Calculated properties

According to PET-OMAD-S (machine-learned potential), Sc4SbAs3 [Pm-3m] has a polycrystalline shear modulus in the Voigt-Reuss-Hill approximation of 44.06 GPa, an E<sub>VRH</sub> of 111.6 GPa, a highest phonon frequency at q = 0 for the cell used in the calculation of 291.1 1/cm, a mixing energy relative to ScSb and ScAs in the Fm-3m structure of 49.45 meV/atom, a Voigt-Reuss-Hill Poisson ratio ν<sub>VRH</sub> of 0.267 and a polycrystalline longitudinal sound velocity of 5.172 km/s.
At the DFT-r2SCAN level, tetragonal RuPd<sub>5</sub>Ta<sub>2</sub>Si<sub>4</sub> [I4/mmm] shows a formation enthalpy of -0.28 eV per atom.
At the r²SCAN+D4 level, rhombohedral Zn<sub>3</sub>Cd<sub>2</sub>Se<sub>2</sub>Te<sub>3</sub> [R3m] shows a m<sub>h</sub>* (harmonic average over directions) of 0.300 m_0.
At the DFT-HSE06 level, triclinic Sn<sub>3</sub>Mg<sub>4</sub>GeN<sub>8</sub> [P1] shows a volume of 13.3 Å^3/atom.
At the PET-MAD-S 1.6 (machine-learned potential) level, Ba2RuRhSn2 [P-4m2] (on the lattice of Ba2RuRhGe2) shows a lowest optical phonon frequency at Γ (imaginary shown as negative) of 61.84 1/cm.
At the DFT-HSE06 level, rhombohedral InLiPdBa [R3m] shows a formation enthalpy of -0.53 eV per atom.
According to DFT-r2SCAN, orthorhombic RuV<sub>5</sub> [Cmmm] (remark: without LO-TO splitting) has a highest optical phonon frequency at Γ of 307 1/cm.
According to PET-MAD-S 1.6+D3(BJ) (machine-learned potential), trigonal Ga<sub>4</sub>InBSb<sub>6</sub> [P3m1] has an elastic constant C<sub>44</sub> of 26.64 GPa, a Voigt-Reuss-Hill Poisson ratio ν<sub>VRH</sub> of 0.263, an empirical Vickers hardness estimate of 4.585 GPa, a polycrystalline longitudinal sound velocity of 4.067 km/s, a polycrystalline transverse sound velocity of 2.306 km/s and an elastic-constant Debye temperature T<sub>D</sub> of 252.9 K.
According to PET-OMAD-S (machine-learned potential), trigonal ZnLiCsO<sub>2</sub> [P3m1] has a polycrystalline shear modulus in the Voigt-Reuss-Hill approximation of 37.67 GPa, an E<sub>VRH</sub> of 95.94 GPa, an elastic constant C<sub>11</sub> of 127.5 GPa, an elastic constant C<sub>12</sub> of 43.07 GPa, an elastic constant C<sub>13</sub> of 38.31 GPa and an elastic constant C<sub>33</sub> of 140.9 GPa.
According to rVV10, monoclinic Pb<sub>2</sub>CaBr<sub>5</sub>Cl [Cm] has a conduction-band effective mass of 0.55 m_0.
According to mTASK, tetragonal LuLiS<sub>2</sub> [I4<sub>1</sub>/amd] has a m<sub>h</sub>* (harmonic average over directions) of 0.660 m_0.
At the DFT-PBEsol level, YPd2Si2 [I4/mmm] shows an average DOS within approximately ±0.2 eV of the Fermi level of 0.498 states/eV per atom, a polycrystalline shear modulus in the Voigt-Reuss-Hill approximation of 58.34 GPa, an E<sub>VRH</sub> of 154.3 GPa, an elastic constant C<sub>11</sub> of 212.0 GPa, an elastic constant C<sub>12</sub> of 77.22 GPa and an elastic constant C<sub>13</sub> of 127.9 GPa.